{"compound": "KInTe2", "space_group": "I4/mcm", "system": "neutral Te interstitial, 32-atom cell, from the pure elements", "method": "HSE06", "remark": "doubtful: it includes the strain energy of another functional's geometry", "defect formation energy [eV]": 1.37}